Simulation summary

the oxygen vacancy with an added hydrogen atom near the interface of amorphous Al₂O₃ deposited on β-Ga₂O₃(2̄01) (6.0 Å from interface 1 on the β-Ga₂O₃ side) was studied in HSE (remark: one site in one model; not checked against measurements), where its binding energy (positive if bound) relative to interstitial H 4.3 Å into the β-Ga2O3 (Fermi level at the CBM of β-Ga2O3) equals 1.03 eV.